Calculated properties

HSE06 ΔSCF predicts that a Si atom (bonded to 1 H at 1.48 Å and 3 C at 1.86 to 1.88 Å; bonded to the added H; 0.9 Å into the 4H-SiC from the interface at the Si face (0001) of 4H-SiC) at interstitial H (charge 0; spin moment 1 μB; 0.6 Å into the amorphous SiO2 from the interface at the Si face (0001) of 4H-SiC) in a stack of SiO2 on the polar planes of SiC (4H polytype) (remark: atoms' shifts narrowly missed their lab check; one small model of the interface; the mean of any spin-split line; the frozen core made Si's shifts 12% too large in test molecules) has a ΔBE(Si 2p) vs. the interior average of defect-free 4H-SiC of -0.28 eV.

HSE06 ΔSCF gives a Si atom (bonded to 1 O at 1.66 Å and 3 Si at 2.33 to 2.45 Å; 0.6 Å into the Si from the Si/SiO2 interface at the channel's upper face) in a stack of Al2O3/SiO2 gate stack on Si(001) (remark: atoms' shifts narrowly missed their lab check; one small model of the interface; the frozen core made Si's shifts 12% too large in test molecules) a ΔBE(Si 2p) vs. the mean in the Si interior of 1.03 eV.